crystal, space group, theory, result
LuGaO₃(213̄0), "P6₃cm, #185", r²SCAN, surface energy 1.17 J/m²
Ag₂HgSiTe₂Se₂, "C2, #5", r2SCAN+rVV10, volume 27.6 Å³ per atom